First-principles data

(10-10) Ca<sub>3</sub>N<sub>2</sub> surface (R-3c), 3.5 Å thin film | HSE06 | ionization potential 2.60 eV
(010) ordered Sc<sub>0.75</sub>Ga<sub>0.25</sub>N surface (C2/m), 7.8 Å thin film | mBEEF | ionization potential 3.87 eV
(100) VCoO<sub>4</sub> surface (C2/m), 5.5 Å thin film | r2SCAN+rVV10 | ionization potential 7.71 eV
MgHgZnS3 (Imm2), (010) surface, 8.0 Å film | PBEsol | ionization potential 5.83 eV
(010) CuLaCaTe<sub>3</sub> surface (P2<sub>1</sub>/m), 4.3 Å thin film | r2SCAN | ionization potential 5.17 eV
RbLiSe (P4/nmm), (100) surface, 11.4 Å film | PBEsol | ionization potential 4.00 eV
(010) PbGe<sub>2</sub>F<sub>6</sub> surface (C2/m), 10.4 Å thin film | HISS+SOC | ionization potential 6.98 eV
(100) ordered Mg<sub>0.75</sub>Zn<sub>0.25</sub>O surface (P4/nmm), 4.5 Å thin film | r2SCAN+rVV10 | ionization potential 4.16 eV
Bi<sub>5</sub>SbSe<sub>3</sub>Te<sub>6</sub>, neutral point defect V<sub>Te</sub> (site 5 of 6) in a sheet, supercell of 30 atoms | r2SCAN+rVV10 (remark: doubtful) | ionization potential 4.90 eV
ordered GeSe<sub>0.5</sub>Te<sub>0.5</sub> (Pmc2<sub>1</sub>), sheet, layer count 2 | r2SCAN+rVV10 (remark: doubtful: the cells may differ in a second way, such as a distortion that only some of them made, so their differences needn't come from the stated change) | ionization potential 4.27 eV
(11-20) Zn<sub>2</sub>CdS<sub>2</sub>Se surface (R3m), 3.9 Å thin film | r2SCAN | ionization potential 6.35 eV
ZnTa2O6 (P42/mnm), (001) surface, 9.2 Å film | r2SCAN | ionization potential 8.06 eV